Simulation summary

compound  space group  case  functional  remark  net spin moment [μB per atom]
PtFe3  -  (111) film, about 8 Å thick, with Pd for the outermost Pt  r2SCAN  -  2.3
CoCl2 (cobalt chloride)  P-3m1  ultrathin sheet, layer count 3  TPSS  -  1.0
LaCo4Zn  P-6m2  -  SCAN  -  0.9
Co6Pd intermetallic  C2/m  (100) surface, 7.8 Å thick film  PBEsol  -  1.6
EuCo2Si2  I4/mmm  (101) surface, 10.9 Å film  PBE  -  1.4
Cr  -  slab cut parallel to the (001) plane, ~10 Å thick, outermost Cr replaced by Ni  PBE  doubtful  0.4
HfTaCrN3 (hafnium tantalum chromium nitride)  Imm2  (010) surface, 8.7 Å thick film  PBEsol  -  0.3
Fe6GeLiSi3  R3m  -  PW91  -  0.8